Computed values

formula; symmetry; system; functional; remark; result
MnP-type palladium monogermanide; Pnma, No. 62; -; optB86b-vdW; -; density of states within about 0.4 eV of the Fermi level 0.280 states/eV per atom
orthorhombic Ta3Nb2Si3C2; Imm2, No. 44; -; DFT (LDA); -; density of states within about 0.4 eV of the Fermi level 0.636 states/eV per atom
hexagonal VNbC2; P-6, No. 174; -; DFT (LDA); -; density of states within about 0.4 eV of the Fermi level 0.535 states/eV per atom
orthorhombic ordered Hf0.5Ti0.5N; Pmmn, No. 59; neutral Hf antisite on the Ti site, cell size N_atoms = 32; DFT-r2SCAN; -; density of states within about 0.4 eV of the Fermi level 0.335 states/eV per atom
trigonal Nb2W2S5Se3; P3m1, No. 156; substitutional vanadium on the W site (next to 3 S and 3 Se), 25% V doping; PBE+D3(BJ); -; "density of states within about 0.4 eV of the Fermi level 0.425 states/eV per atom; spin polarisation near the Fermi level -5.46 %; largest spin moment on one atom 0.740 μB"
hexagonal Nb3AlC2; P6_3/mmc, No. 194; neutral vacant Al site, cell size N_atoms = 48; DFT-PBEsol; -; density of states within about 0.4 eV of the Fermi level 0.353 states/eV per atom
TaSi5C6; P3m1; B substituting for C (site 3 of 6), 1 in 24; DFT-r2SCAN; -; density of states within about 0.4 eV of the Fermi level 0.184 states/eV per atom
tetragonal indium bismuthide; P4/nmm, No. 129; -; DFT-PBE; -; density of states within about 0.4 eV of the Fermi level 0.358 states/eV per atom
orthorhombic HfTiN; Cmmm, No. 65; neutral Ti antisite on the Hf site, cell size N_atoms = 24; r2SCAN+rVV10; -; density of states within about 0.4 eV of the Fermi level 0.458 states/eV per atom
orthorhombic ordered Ta0.75Nb0.25C; Cmmm, No. 65; -; DFT-PBEsol; -; density of states within about 0.4 eV of the Fermi level 0.323 states/eV per atom
trigonal PtHgIn; P3m1, No. 156; substitutional Ge on the In site (site 3 of 3), site fraction 1/12; DFT-r2SCAN; -; density of states within about 0.4 eV of the Fermi level 0.346 states/eV per atom
orthorhombic TiNbGe4; F222, No. 22; substitutional Ta on the Nb site, 25% Ta doping; TPSS; -; density of states within about 0.4 eV of the Fermi level 0.364 states/eV per atom
rhombohedral Mg2AuCu3; R-3m, No. 166; neutral Au antisite on the Cu site, biaxially strained by -0.75% in the (0001) plane ({111} in cubic notation), cell of 24 atoms; DFT-PBE; -; density of states within about 0.4 eV of the Fermi level 0.380 states/eV per atom
tetragonal CaMgHf2P4; P4/mmm, No. 123; neutral vacant Mg site, cell size N_atoms = 32; DFT-PBE; -; density of states within about 0.4 eV of the Fermi level 0.371 states/eV per atom
Be2YN2Br; P-6m2; Te substituting for Br, 1 in 4; DFT-PBEsol; doubtful: the average over energy may be far from the value at the Fermi level itself, and can even change the other way; density of states within about 0.4 eV of the Fermi level 0.258 states/eV per atom
triclinic Li21Al2Ga12; P1, No. 1; pair in the middle configuration; DFT-PBE; -; density of states within about 0.4 eV of the Fermi level 0.183 states/eV per atom
hexagonal NbSnS2; P6_3/mmc, No. 194; substitutional O on the S site, 6.25% O doping; DFT (LDA); -; density of states within about 0.4 eV of the Fermi level 0.281 states/eV per atom
trigonal TaMoSSe3; P3m1, No. 156; neutral vacant Ta site, cell size N_atoms = 24; DFT (LDA); -; density of states within about 0.4 eV of the Fermi level 0.253 states/eV per atom
hexagonal ordered Hf0.25Zr0.75; P6_3/mmc, No. 194; substitutional Na on the Zr site, 16.7% Na doping; DFT-PBE; -; density of states within about 0.4 eV of the Fermi level 1.085 states/eV per atom
HfZr3CN3; Pmmm; -; vdW-DF-cx; -; density of states within about 0.4 eV of the Fermi level 0.294 states/eV per atom
tetragonal LiSc; P4/mmm, No. 123; -; DFT-PBE; -; density of states within about 0.4 eV of the Fermi level 1.266 states/eV per atom
orthorhombic TaW2MoSe8; Pmm2, No. 25; substitutional Cl on the Se site (next to 1 Mo and 2 W), site fraction 1/16; PBE+D3(BJ); doubtful: the average over energy may be far from the value at the Fermi level itself, and can even change the other way; density of states within about 0.4 eV of the Fermi level 0.314 states/eV per atom
Si8C7Ge; Pm; As substituting for C (site 5 of 7), 14.3% As; DFT-PBEsol; -; density of states within about 0.4 eV of the Fermi level 0.106 states/eV per atom
tetragonal TiGaAl; I4_1md, No. 109; neutral vacant Al site (next to 2 Al, 4 Ga and 6 Ti), cell size N_atoms = 24; optB88-vdW; doubtful: the average over energy may be far from the value at the Fermi level itself, and can even change the other way; density of states within about 0.4 eV of the Fermi level 0.486 states/eV per atom
trigonal ordered PbGe2.5Si2.5; P3m1, No. 156; -; DFT-PBEsol; -; density of states within about 0.4 eV of the Fermi level 0.123 states/eV per atom
CaZn2Si2; Imm2; neutral Si vacancy (4-fold site), 25-atom cell; DFT-PBE; -; density of states within about 0.4 eV of the Fermi level 0.288 states/eV per atom
Ta6Ni16Si7 G phase; -; -; DFT-PBE; -; density of states within about 0.4 eV of the Fermi level 0.615 states/eV per atom
tetragonal zirconium nitride; I4/mmm, No. 139; at a (001) biaxial strain of -0.75%; DFT (LDA); -; density of states within about 0.4 eV of the Fermi level 0.311 states/eV per atom
orthorhombic TiIrO4; Cmmm, No. 65; substitutional N on the O site (next to 1 Ir and 2 Ti), site fraction 1/16; DFT-PBE; -; density of states within about 0.4 eV of the Fermi level 0.406 states/eV per atom
orthorhombic PdSe2; Pbca; -; DFT-r2SCAN; -; density of states within about 0.4 eV of the Fermi level 0.568 states/eV per atom
orthorhombic AlInSbBi; Pmm2, No. 25; -; r2SCAN+rVV10; -; density of states within about 0.4 eV of the Fermi level 0.236 states/eV per atom
MoPI; P63mc; Se substituting for I, 1 in 8; r2SCAN+rVV10; -; density of states within about 0.4 eV of the Fermi level 0.259 states/eV per atom